harmonic transition-state theory on r2SCAN+rVV10//rev-vdW-DF2 run on Mo((CH3)3CN)2* → Mo((CH3)3CN)* + (CH3)3CN* on the Mo(111) surface (remark: the same calculation in rev-vdW-DF2 missed its lab check on barriers) finished: 200 °C forward rate constant, log10(k/s⁻¹) = -1.1, 300 °C forward rate constant, log10(k/s⁻¹) = 1.4, 400 °C forward rate constant, log10(k/s⁻¹) = 3.1, base-10 logarithm of the per-site reverse rate constant in s⁻¹ at 300 °C and unit coverages = 7.2
harmonic transition-state theory on optB88-vdW//rev-vdW-DF2 run on splitting of surface-bound OH into hydrogen and oxygen adatoms on the (111) face of rhodium already carrying 6.0 CH3C per square nanometer, supercell area of 1.01 nm² (remark: the same calculation in rev-vdW-DF2 missed its lab check on clean surfaces' barriers) finished: 200 °C forward rate constant, log10(k/s⁻¹) = 4.2, 300 °C forward rate constant, log10(k/s⁻¹) = 5.7, 400 °C forward rate constant, log10(k/s⁻¹) = 6.8, base-10 logarithm of the per-site reverse rate constant in s⁻¹ at 300 °C and unit coverages = 4.0
harmonic transition-state theory on rev-vdW-DF2 run on reaction Me-amd* + O* → CH3NC(CH3)NCH2* + OH* on Ru(0001), Me-amd: N,N'-dimethylacetamidinate (remark: this method missed its lab check on barriers) finished: log₁₀(k1/s⁻¹), forward step, per site with θ = 1 for each adsorbed reactant, T = 200 °C = 0.2, log₁₀(k1/s⁻¹), forward step, per site with θ = 1 for each adsorbed reactant, T = 300 °C = 2.5, log₁₀(k1/s⁻¹), forward step, per site with θ = 1 for each adsorbed reactant, T = 400 °C = 4.1, base-10 logarithm of the per-site reverse rate constant in s⁻¹ at 300 °C and unit coverages = 4.5